First-principles data

formula & case & theory & remark & length of the activated jump [angstrom] & maximum displacement of any glass atom between the initial and final states of the hop [angstrom] & diffusion barrier of that individual hop from its less stable site, with coarser settings [eV] & diffusion barrier of that individual hop from its more stable site, with coarser settings [eV] \\
\hline
regular-density glassy SiO$_{2}$ (structure created by bond switching) & one triplet O2 molecule, at one cell's bottleneck, in a ring of 7 Si and 7 O atoms, centred 2.44 Å from the nearest atom of the undisturbed glass, closest contact O to O 2.51 Å & r²SCAN+rVV10 & the glass is a bond-switching model; the search can miss sites where the gas takes an electron or reacts & 6.5 & 0.2 & 0.37 & 0.51 \\